Simulation summary

[DFT (r2SCAN)] Pu₂CeO₆ (P3̄m1, trigonal): volume per atom = 13.2 Å^3/atom